{"formula": "baddeleyite-type hafnium dioxide", "case": "complex formed by substitutional C on the O site and substitutional Ca on the Hf site, charge 0, spin 1, on the O site with 3 Hf at a mean 2.08 Å, about C1 symmetry, nucleus: O with 4 Hf at 2.10 to 2.28 Å, 2.57 Å from the atom with the most spin", "xc": "r2SCAN on HSE06 geometries", "remark": "in a test radical the isotropic part was over 25% off the all-electron value", "a_iso(¹⁷O) [MHz]": -14.6, "electron–nuclear dipolar coupling constant T for ¹⁷O (A∥ = A_iso + 2T) [MHz]": -3.29}